First-principles data

At the HSE level, a Zn–Ge defect pair (Zn_{Si}–Ge_{Si}) in Si (charge +1, spin 3/2, about C3v symmetry, nucleus: Si with 4 Si at 2.36 Å, 5.92 Å from the atom with the most spin, mean of 3 alike) (remark: the ground state is unsure; probably depends on the cell's size; sensitive to the k-mesh; the isotropic part lacks core polarization) shows an isotropic hyperfine interaction with the ²⁹Si nucleus of -2.86 MHz and an A_dip(²⁹Si) (A∥ = A_iso + 2A_dip) of -1.68 MHz.